First-principles data

cubic TeZn [F$\bar{4}$3m, cubic], decohesion between adjacent (111) planes, complementary Zn- and Te-terminated surfaces, initial interplanar distance 2.65 Å at the cleavage plane / r2SCAN / rigid separation energy (at a rigid opening of 0.15 Å) 0.046 J/m² / rigid separation energy (at a rigid opening of 0.3 Å) 0.153 J/m² / rigid separation energy (at a rigid opening of 0.45 Å) 0.291 J/m² / rigid separation energy (at a rigid opening of 0.6 Å) 0.441 J/m² / rigid separation energy (at a rigid opening of 0.68 Å) 0.523 J/m² / rigid separation energy (at a rigid opening of 0.8 Å) 0.644 J/m²
cubic OSr [Fm$\bar{3}$m, cubic], decohesion between adjacent (100) planes, interlayer spacing 2.58 Å at the cut, mixed Sr/O termination on both faces / r2SCAN / rigid separation energy (at a rigid opening of 1.4 Å) 0.976 J/m² / rigid separation energy (at a rigid opening of 1.9 Å) 1.131 J/m² / rigid separation energy (at a rigid opening of 2.6 Å) 1.228 J/m² / rigid separation energy (at a rigid opening of 3.6 Å) 1.269 J/m² / rigid separation energy (rigidly separated, far apart) 1.279 J/m²
Rh [Fm-3m], cleavage through a sheet of Se on Rh sites in the (111) plane, 4.0 Se per nm² or 1 per 4 primitive cells of the plane, neutral cell, cut between atomic planes 2.19 Å apart / r2SCAN (remark: r2SCAN probably overstates the clean faces' magnetism) / rigid separation energy (at a rigid opening of 0.25 Å) 0.328 J/m² / rigid separation energy (at a rigid opening of 0.45 Å) 0.818 J/m² / rigid separation energy (at a rigid opening of 0.65 Å) 1.324 J/m² / rigid separation energy (at a rigid opening of 0.9 Å) 1.881 J/m² / rigid separation energy (at a rigid opening of 1.4 Å) 2.660 J/m² / rigid separation energy (at a rigid opening of 2.2 Å) 3.223 J/m²
hexagonal Ru [P6$_3$/mmc, hexagonal], cleavage fracture on a (0001) plane decorated with Al_Ru substitutional defects, Γ_Al = 7.9 nm⁻² (1 per 2 primitive 2D cells), cell charge q = 0, cleaved between atomic planes spaced by 2.13 Å / r2SCAN (remark: r2SCAN probably overstates the clean faces' magnetism) / rigid separation energy (at a rigid opening of 0.25 Å) 0.397 J/m² / rigid separation energy (at a rigid opening of 0.45 Å) 1.010 J/m² / rigid separation energy (at a rigid opening of 0.54 Å) 1.310 J/m² / rigid separation energy (at a rigid opening of 0.65 Å) 1.676 J/m² / rigid separation energy (at a rigid opening of 0.9 Å) 2.446 J/m² / rigid separation energy (at a rigid opening of 1.4 Å) 3.544 J/m²
cubic FLi [Fm$\bar{3}$m, cubic], decohesion between adjacent (111) planes, complementary Li- and F-terminated surfaces, initial interplanar distance 1.15 Å at the cleavage plane / r2SCAN / rigid separation energy (at a rigid opening of 0.15 Å) 0.116 J/m² / rigid separation energy (at a rigid opening of 0.3 Å) 0.428 J/m² / rigid separation energy (at a rigid opening of 0.45 Å) 0.890 J/m² / rigid separation energy (at a rigid opening of 0.6 Å) 1.457 J/m² / rigid separation energy (at a rigid opening of 0.8 Å) 2.321 J/m² / rigid separation energy (at a rigid opening of 1.05 Å) 3.480 J/m²